With r2SCAN on HSE06 geometries, we obtain for a complex of N at the As position and a missing Ga atom (NAs–VGa) in zinc-blende GaAs [F$\bar{4}$3m] (charge -2, spin 1/2, about C1 symmetry, nucleus: As with 4 Ga at 2.45 to 2.50 Å, 4.16 Å from the atom with the most spin) a ⁷⁵As nuclear quadrupole coupling constant of 13.6 MHz and a spin density integrated over the atom's Voronoi cell of 0.042 electrons.